Li4UO5 (lithium uranium oxide) (No. 87) / r2SCAN meta-GGA (remark: without LO-TO splitting) / highest zone-center phonon 717 cm-1
MgHgZn2S4 (magnesium mercury zinc sulfide) (No. 121) / MACE-MPA-0 (machine-learned potential) (remark: without LO-TO splitting) / highest zone-center phonon 333 cm-1
MgP4O8 (P-1) / WC (remark: doubtful) / electron effective mass 7.97 m_e
CsCl-type PdIn, (111) in-plane biaxial strain of +3%, no out-of-plane cell relaxation / vdW-DF-cx / density of states within about 0.2 eV of the Fermi level 0.389 states/eV per atom / mean Fermi velocity 9.186 10⁵ m/s / energy relative to the unstrained cell 24.13 meV/atom / mean in-plane stress, positive in tension 6.764 GPa
B5Al2As3Sb4 (No. 160) / r2SCAN meta-GGA / formation energy 0.3 eV/atom
Ni4V2Ge5 (nickel vanadium germanide) (No. 72), lattice parameters set to Ti4V2Ge5 values / r2SCAN meta-GGA / mean distance to the nearest neighbour 2.417 Å / mean distance from the Ni site to its first shell of neighbours 2.820 Å
Hf-Ti-Mo compound Hf4TiMo (No. 38), pressure: 2 GPa / DFT (PBEsol) / density of states within about 0.2 eV of the Fermi level 1.248 states/eV per atom
BaSrNi2Rh4In8 (No. 10) / HSE06 hybrid DFT / volume 22 Å³/atom